First-principles data

r2SCAN+rVV10 predicts that RbSb2Se4 in P-1 has a modulus of rigidity of 12 GPa and an E of 30 GPa. r2SCAN+rVV10 predicts that niningerite (MgS) has a modulus of rigidity of 59 GPa and an E of 143 GPa.